Computed values

## the reaction SiFCH3* → SiCH3* + F* on Si-terminated ZrSi2(021) (axes c < a < b)
rev-vdW-DF2 results
remark: not checked against measurements
surface reaction energy ΔE, each adsorbate in its own cell: -0.32 eV

## Co(CH2CHCH2)(CO)3* ⟶ Co(CO)3* + CH2CHCH2* on Co/Si-terminated CoSi(100) with a CH3 areal density of 5.1 per nm², 1.56 nm² cell
harmonic transition-state theory on optB88-vdW//rev-vdW-DF2 results
remark: the same calculation in rev-vdW-DF2 missed its lab check on clean surfaces' barriers; the barrier may be too high, as the path starts above the reactants' lowest state; may be too fast, as any rise to the separated fragments isn't counted
log10 of the rate constant of the forward reaction in s⁻¹ at 200 °C: -3.8
log10 of the rate constant of the forward reaction in s⁻¹ at 300 °C: -0.8
log10 of the rate constant of the forward reaction in s⁻¹ at 400 °C: 1.2
decadic logarithm of the reactive sticking coefficient at 300 °C in the absence of blocking by the layer: -8.4

## Zn4SeS3 (space group P-43m), interstitial Ru, an ordered alloy, in the growth that favours it most, with chemical potentials relative to the elements of 0 eV for Ru
r²SCAN with HSE06 band edges results
remark: a lower state may be missing; not checked against measurements
formation energy (charge +2, Fermi level at VBM): 0.71 eV
formation energy (charge +1, Fermi level at VBM): 1.98 eV
formation energy (charge 0, Fermi level at VBM): 3.97 eV
formation energy (charge -1, Fermi level at VBM): 6.80 eV
ΔHf (EF = E_VBM + Eg/2): 3.50 eV

## aqueous conversion of [Sn(CH2N5)(OH)(H2O)2] (distorted seesaw, singlet, ligand bound by 1 ring N) to [Sn(CH3N5)(OH)2] (trigonal pyramidal, singlet, ligand bound by 1 ring N, protonated at ring N), balanced by liquid water; ligand, in any protonation state: 5-aminotetrazolate
PBE0-D3(BJ)/SMD//B3LYP-D4 with no outer waters results
remark: not checked against measurements
standard free energy change ΔG° at 25 °C: -13.5 kJ/mol

## α-cristobalite SiO2(101) with a single-silanol density of 4.9 nm⁻², band of the symmetric C-H stretch of CH3 bonded to Si (3 modes per cell) at the reacting site before the step O-SiMe3* + [AlMe2(OiPr)]2 → O-Al2Me3(OiPr)2* + SiMe4 (earlier: SiMe3(NMe2) binds at O-H and loses NMe2 as HNMe2), 1.6 nm² cell
GGA-PBEsol results
remark: such values missed their lab check in r2SCAN+rVV10
intensity-weighted centroid of the harmonic frequencies: 2945 cm^-1

## SiO2 on the basal planes of 4H-SiC, C atom (bonded to 1 C at 1.37 Å and 2 Si at 1.78 Å; bonded to the added C; 5.9 Å into the 4H-SiC from the interface at the Si face (0001) of 4H-SiC) at interstitial C (charge 0; spin moment 2 μB; 6.8 Å into the 4H-SiC from the interface at the Si face (0001) of 4H-SiC) in a stack
HSE06 ΔSCF results
remark: atoms' shifts narrowly missed their lab check; one small model of the interface; the mean of any spin-split line
C 1s BE shift vs. the same atom without the defect: -0.33 eV

## C solute at the Σ13 (510)/[001] symmetrical tilt grain boundary of bcc W, one solute atom per 0.77 nm²
RPBE results
remark: the same calculation in r2SCAN missed its lab check
lowest segregation energy, referenced to an interstitial site in bulk W (negative values favour segregation): -2.76 eV

## h-BN, defect pair of magnesium at the boron position and oxygen at the nitrogen position, at the measured lattice, charge -1, spin 1/2, about Cs symmetry, nucleus: N with 2 B at 1.38 to 1.39 Å and 1 Mg at 1.92 Å, 3.93 Å from the atom with the most spin, mean of 2 alike
PBEsol on HSE06 geometries results
isotropic hyperfine parameter A_iso of ¹⁴N: 1.00 MHz
dipolar hyperfine coupling T of ¹⁴N (A∥ = A_iso + 2T): 0.19 MHz
e²Qq/h (¹⁴N): -2.91 MHz
net unpaired spin inside the atomic Voronoi polyhedron: 0.002 electrons

## fluorinated m-ZrO2(-111) with 18.0 F/nm², reaction Zr(hfac)3* + F* → Zr vacancy + ZrF(hfac)3(g) at a top Zr atom (originally bonded to 6 F; already out on the surface, 6.4 Å from its lattice site), in a rebuilt form of the surface, 1.33 nm² cell
rev-vdW-DF2//r²SCAN+rVV10 results
remark: not checked against measurements; crowded by its periodic images; the surface has many rebuilt forms, and lower ones may exist; the surface is metastable, as it has a lower form
energy change on desorption of the etch product: 2.36 eV

## the first transition state in the aqueous cleavage of the Sn-O bond of Sn(OH)3-OIn(OH)2(H2O) (a cluster model of an oxide of In, Ga, Zn or Sn, such as IGZO or ITO) by HF2⁻, 3 further explicit waters, etchant at 1 mol/L, a path on which the metal first binds the new group; at this point: Sn-F forms
B3LYP-D4/C-PCM results
Sn-O bond distance (bond to the leaving group): 2.143 angstrom
imag. freq. (abs. value): 101 cm^-1
Sn···F distance for the bond being formed: 2.931 angstrom
angle of the bond being formed to the leaving-group bond: 95 deg

## CoCl2(10-14) surface with one added formula unit of CoCl2, reaction Co* + 2 Cl* + 2 HNMe2(g) → Co(NMe2)2(g) + 2 HCl(g) at the added Co atom (originally bonded to 4 Cl), 1.49 nm² cell
HSE06-D3(BJ)//r²SCAN+rVV10 results
remark: r2SCAN+rVV10 missed its lab check on which materials etch
total reaction energy per atom removed: 3.79 eV

## the reaction Ir(CH2CHCHCH2)(Cp)* + O* → Ir(CH2CHCCH2)(Cp)* + OH* on Ir(211)
rev-vdW-DF2 results
remark: the barrier may be far too high, as the path may not begin at the reactant's lowest pose
q_ads(TS), net Bader charge: -0.75 e
E_ZPE(TS) − E_ZPE(IS): -0.16 eV

## V_Si near the interface of SiO2 on strain-relaxed Si0.25Ge0.75(001), 2.4 Å into the Si0.25Ge0.75 from interface 1, at a site bonded to 2 Ge + 2 Si, Fermi level at the VBM of Si0.25Ge0.75, against Si
HSE results
remark: one site in one model; the defect moves or rebonds away from this site; its rebonding leaves an atom further out short of a bond; not converged with the cell's size; not checked against measurements
formation energy, charge state -3: 4.62 eV
formation energy, charge state -4: 5.52 eV

## unpassivated Cu(100) surface, reaction SiH2Cl2 → SiH2Cl* + Cl* (dissociative adsorption), 1.01 nm² cell
r²SCAN+rVV10 results
ZPE correction to the activation barrier, relative to the adsorbed state: -0.01 eV
ΔZPE of the transition state relative to the separated reactants: -0.07 eV
ΔZPE_ads before reaction: -0.06 eV
difference in zero-point energy between the product and the separated reactants (product minus reactants): -0.08 eV

## β-Si3N4(0001) with surface group densities of 6.0 nm⁻² for NH2 and 6.0 nm⁻² for NH, etch step (*N)2(*NH)Si(CH3) + HF(g) + H2O(g) → (*N)2(*NH)SiF + CH4(g) + H2O(g) (HF replacing CH3, with H2O as the proton's relay), 1.50 nm² cell
transition-state theory on HSE06-D3(BJ)//r²SCAN+rVV10 with a CCSD(T) cluster correction results
remark: r2SCAN+rVV10 missed its lab check on barriers; a proton is already shared or passed in the adsorbed state
log10(k/s⁻¹) for barrier crossing from the adsorbed state at 25 °C: -25.8
log10(k/s⁻¹) for barrier crossing from the adsorbed state at 250 °C: -9.4
log10(k/s⁻¹) for barrier crossing from the adsorbed state at 600 °C: -0.7

## an extra Mg atom in hydrogenated amorphous carbon (a-C:H) with 36% H, mean over cells' lowest sites
HSE06 on r²SCAN geometries results
remark: not checked against measurements; the glass is a bond-switching model; charge or spin leaves the guest in some cells
(2+/+) level relative to the valence band maximum: 0.01 eV
(+/0) level relative to the valence band maximum: 1.08 eV